Simulation summary

Crystal  Space group  Case  Method  Remark  Result
Sr₂Au₄ZnAgAl₄  No. 12  -  BEEF-vdW  -  calculated band gap 0.00 eV
ordered GaP₀.₁₂₅As₀.₆₂₅Sb₀.₂₅  No. 160  -  PET-OMAD-S+D3(BJ) (machine-learned potential)  -  bulk modulus 66 GPa
Fe₂Co₃Ge  No. 164  -  DFT (PBEsol)  -  volume 11.2 Å³/atom
ordered Hf₀.₅Zr₀.₅RuP  No. 115  -  r2SCAN meta-GGA  -  lowest optical phonon at the zone centre (negative if imaginary) 44.93 cm⁻¹
LaIrAl  P-62m  -  HSE06 hybrid DFT  -  calculated band gap 0.00 eV
SiTeS  Ima2  -  r²SCAN+D3(BJ)  -  volume 30.5 Å³/atom
V2Cr3  I4/mmm  -  r²SCAN+rVV10  -  density of states within about 0.2 eV of the Fermi level 0.639 states/eV per atom
CdBe₂S₂Se  No. 44  -0.8% strain applied along the [100] axis  HSE06 hybrid DFT  -  calculated band gap 2.55 eV
Sn₂PbO₆  No. 8  -  DFT (PBEsol)  -  bulk modulus 110 GPa
SrHfN₂  No. 166  keeping the CaHfN₂ lattice  r2SCAN meta-GGA  -  lowest optical phonon at the zone centre (negative if imaginary) 130.5 cm⁻¹
TaGeSi  P4/mmm  -  vdW-DF2  -  formation energy 0.12 eV/atom
Sc2InGaN4  C2/m  -  DFT (PBEsol)  without LO-TO splitting  highest zone-center phonon frequency 623 cm-1
Pb₃SeO₄I₂  No. 38  -  DFT (PBEsol)  -  formation energy -0.98 eV/atom
Rb₂TiCl₄Br₂  No. 139  -  HSE06 hybrid DFT  -  calculated smallest direct gap 3.152 eV
SnCl₃  No. 12  -  r²SCAN+D3(BJ)  -  volume 34.3 Å³/atom
ordered W₀.₅Mo₁.₅Ta₀.₅Nb₀.₅  No. 35  -  r2SCAN meta-GGA  -  calculated band gap 0.00 eV
Sr₂Pt₂Cd  No. 71  -  DFT (PBEsol)  -  electron-phonon coupling constant λ 0.260; electrons' mean free path at 300 K 12.33 nm
TaPd6Sn  P4/mmm  -  MACE-MPA-0 (machine-learned potential)  -  elastic constant C44 76.25 GPa; Poisson's ratio (Hill average) 0.318; longitudinal speed of sound in a polycrystal 4.629 km/s; transverse speed of sound in a polycrystal 2.391 km/s; elastic Debye temperature 315.7 K
Al2SeS  Cm  -  rev-vdW-DF2  -  bulk modulus 23 GPa
MgZn3O2S2  C2  -  MACE-MPA-0 (machine-learned potential)  -  bulk modulus 80 GPa
N₃SO₂F (sulfuryl azide fluoride)  No. 9  at 1.5 GPa  rVV10  -  lowest optical phonon at the zone centre (negative if imaginary) 57.13 cm⁻¹
BaPdCuGa  R3m  +3% biaxial strain in the (0001) plane, other dimensions held  HSE06 hybrid DFT  -  calculated band gap 0.00 eV
La5YAu4In2  I4mm  -  r²SCAN+SOC  doubtful: the average over energy may be far from the value at the Fermi level itself, and can even change the other way  density of states within about 0.4 eV of the Fermi level 0.771 states/eV per atom
ordered PbSe₀.₅Te₀.₅  No. 59  -  HSE06 hybrid DFT  -  formation energy -0.49 eV/atom
SrMg₂InGa  No. 42  -  r²SCAN+SOC  -  density of states within about 0.4 eV of the Fermi level 0.465 states/eV per atom
Cu₇Ge  No. 225  -  WC  -  calculated band gap 0.00 eV
MgAl₂S₄ (magnesium thioaluminate)  No. 111  -  r2SCAN meta-GGA  -  density 2.244 g/cm³; mean distance to the nearest neighbour 2.296 Å; lattice constant a 5.178 Å; lattice constant c 5.700 Å; mean distance from S to its 3 nearest neighbours 2.328 Å
LuRhAu₂  No. 123  -  DFT-LDA  -  volume 16.8 Å³/atom
CsK₄CuO₂Se  No. 123  -0.75% strain applied along the [001] axis  r2SCAN meta-GGA  -  mean transverse strain 0.194 %
Ta4Si3GeS4  I-42m  -  r²SCAN+rVV10  doubtful: two programs disagree under rVV10  lattice constant c 15.58 Å
AlNbO₄ (aluminum orthoniobate)  No. 216  -  HSE06 hybrid DFT  -  calculated smallest direct gap 6.600 eV
perovskite lanthanum indium oxide  -  -2.25% strain along the [100] axis, no transverse cell relaxation  r2SCAN meta-GGA  -  energy relative to the unstrained cell 5.580 meV/atom; uniaxial stress, positive in tension -5.725 GPa